DFT results

Within r²SCAN, OsGa2 (space group I4/mmm) is found to have an incompressibility of 205 GPa.
Li<sub>2</sub>CuBN<sub>2</sub> (space group P4<sub>2</sub>/mnm, no. 136) was studied in r2SCAN+rVV10, where its incompressibility equals 105 GPa.
Within r²SCAN, cubic BiO<sub>2</sub> is found to have an incompressibility of 157 GPa.
orthorhombic SrCuO<sub>2</sub> was studied in r2SCAN+U, where its incompressibility equals 101 GPa.
Cu2CdSnTe3S (space group Cm) was studied in r2SCAN+rVV10, where its incompressibility equals 56 GPa.
Mg<sub>2</sub>HfN<sub>2</sub> (space group P6<sub>3</sub>mc, no. 186) was studied in r2SCAN+rVV10, where its incompressibility equals 127 GPa.
Within r²SCAN, FeB-type HfSi (space group Pnma, no. 62) is found to have an incompressibility of 159 GPa.
Within r²SCAN, TiBeSi (space group P63/mmc) is found to have an incompressibility of 142 GPa.